First-principles data

With PET-MAD-S 1.6 (machine-learned potential), we obtain for K2SeS2 [Cmc21] a ΔEf of -0.99 eV per atom. With PBEsol+D3, we obtain for CdHg4Te5 [I-4m2] a cell volume per atom of 34.3 A^3/atom. Calculations on the (11-20) surface of Gd2O2Se [P-3m1] (3.9 Å film) with DFT (PBEsol) yield an ionization potential of 4.77 eV. With DFT (PBE), we obtain for La2SSe2 [P-6m2] a lowest q = 0 optical phonon frequency ν_opt (minus sign if imaginary) of -54.76 cm-1 and a mean electronic dielectric constant ε∞ of 5.929.